Calculated properties

At the DFT (r2SCAN) level, the yttrium beryllium oxide Y2BeO4 (space group Pnma) shows a shear modulus of 64 GPa and a Young's modulus of 163 GPa.
At the DFT (r2SCAN) level, the gallium aluminum nitride Ga3AlN4 (space group Pm) shows a formation energy of -0.89 eV per atom.
According to DFT (r2SCAN), the (11-23) surface of nickel zinc silicide Ni2ZnSi3 (space group R3m) (no spin) has a surface energy of 1.54 J/m².
At the r2SCAN+rVV10 level, the strontium mercury telluride SrHgTe2 (space group I4/mcm) shows a density of 7.35 g/cm³, an energy above competing phases of 75 meV/atom and a cohesive energy of 2.95 eV/atom.